According to r²SCAN with HSE06 band edges, interstitial H in Cu3P4S3Br3 (Pnma) has a zero-phonon line energy E_ZPL for capture of a hole by the defect with charge -1 of 1.62 eV, a relaxation energy for hole capture in charge state -1 of 0.30 eV, a mean energy of the phonons coupled to hole capture by a centre of charge -1 of 40 meV, a lower bound on the HR factor for hole capture at charge -1 of 7.3, a classical barrier for nonradiative hole capture in charge state -1 of 1.49 eV and an emission peak energy for radiative hole capture in charge state -1 of 1.33 eV.
At the HSE06 level, a Ni dopant on an Al site in Al5C3N (#194) (site 4f at 1/3 2/3 0.05) shows a charge-state transition level (0/-1) referenced to the VBM of 0.36 eV, a charge-state transition level (0/-1) under the CBM of 1.96 eV, a charge-state transition level (-1/-2) referenced to the VBM of 1.37 eV and a charge-state transition level (-1/-2) under the CBM of 0.95 eV.
According to r²SCAN with HSE06 band edges, F at an interstitial site in bixbyite indium oxide (remark: further charges may be stable) has a charge-state transition level (0/-1) referenced to the VBM of 1.12 eV and a charge-state transition level (0/-1) under the CBM of 1.48 eV.
At the r2SCAN level, the (101) surface of YCuOSe (P4/nmm) (ending in Y over CuO) shows an outward displacement of the outermost Y atoms relative to the slab centre of -0.20 Å.
According to r2SCAN, the (110) surface plane of half-Heusler SnAuY (#216) (terminated by SnAuY over SnAuY, from the bulk band edges) has an electron affinity χ of 3.9 eV.
According to r2SCAN, the (10-11) surface plane of Hf4C3N (#166) (terminated by Hf over C, Hf, C, Hf and C and, on the other side, terminated by N over Hf) has an averaged surface energy E_surf of 4.20 J/m^2 and an average of the principal surface stresses (mean of both faces, tension positive) of -2.0 N/m.
At the r²SCAN+rVV10 with HSE06 band edges level, a vacant Cl site in ScLiCs2Cl6 (#166) (site 18h at 0.16 0.84 0.46) shows a zero-phonon line energy E_ZPL for capture of a hole by the defect with charge 0 of 4.58 eV, a relaxation energy for hole capture in charge state 0 of 1.02 eV, a mean energy of the phonons coupled to hole capture by a centre of charge 0 of 32 meV, a lower bound on the HR factor for hole capture at charge 0 of 32.0, a classical barrier for nonradiative hole capture in charge state 0 of 3.11 eV and an emission peak energy for radiative hole capture in charge state 0 of 3.56 eV.
At the r²SCAN+rVV10 with HSE06 band edges level, a Ho dopant on a W site in tungsten sulfoselenide (#187) (site 1a at 0 0 0) (remark: further charges may be stable; 4f levels left out) shows a charge-state transition level (0/-1) referenced to the VBM of 0.09 eV and a charge-state transition level (0/-1) under the CBM of 1.09 eV.
At the r²SCAN with HSE06 band edges level, an In dopant on a Cd site in Cd5OS4 (#119) (site 4e at 0 0 0.22, in the growth that favours it most) shows a formation energy in the +1 charge state with the Fermi level at the valence band maximum of -1.08 eV and a formation energy in the 0 charge state with the Fermi level at the valence band maximum of 0.64 eV.
At the r²SCAN+rVV10 with HSE06 band edges level, a C dopant on a Bi site in BiAgCa (#186) (in the growth that favours it most) shows a formation energy in the 0 charge state with the Fermi level at the valence band maximum of 3.26 eV and a formation energy in the -1 charge state with the Fermi level at the valence band maximum of 3.26 eV.
According to r2SCAN, a neutral Mg vacancy in brannerite-type MgV2O6 (C2/m) (Mg-rich) has a change in net magnetisation of 0.0 μB.
According to r²SCAN+rVV10, FeCoTe4 (#10) has an exfoliation energy per unit area of 27.8 meV Å⁻², an E_exfoliation of 117 meV/atom, an exfoliation energy of the unrelaxed monolayer of 38.6 meV Å⁻², a single-layer electronic density of states at the Fermi energy of 0.43 per eV per atom and a single-layer work function Φ of 4.89 eV.
According to r²SCAN+rVV10, the (40-1) surface plane of Zr3Te4 (#12) (terminated by Te over Zr and Zr) has a workfunction of 3.6 eV.
According to r²SCAN+rVV10, the (10-1) surface plane of ScAuBaTe3 (#11) (terminated by Ba over Te, from the bulk band edges) has an electron affinity χ of 2.4 eV.
At the r²SCAN with HSE06 band edges level, a F dopant on an O site in lanthanum oxysulfate (#15) (site 8f at 0.25 0.49 0.62) shows a number of unpaired electrons (q = +1) of 0.00, a number of unpaired electrons (q = 0) of 1 and a number of unpaired electrons (q = -1) of 0.00.
According to HSE06, Si on the Be site in BeCu2SiS4 (#121) (remark: further charges may be stable) has a charge-state transition level (+2/+1) referenced to the VBM of 0.89 eV, a charge-state transition level (+2/+1) under the CBM of 1.82 eV, a charge-state transition level (+1/0) referenced to the VBM of 1.22 eV, a charge-state transition level (+1/0) under the CBM of 1.49 eV, a charge-state transition level (0/-2) referenced to the VBM of 1.98 eV and a charge-state transition level (0/-2) under the CBM of 0.73 eV.